Simulation summary

[hybrid DFT (HSE06)] Pt [I4/mmm], (110) surface, 21.3 Å film: density of states within about 0.2 eV of the Fermi level = 0.931 states/eV per atom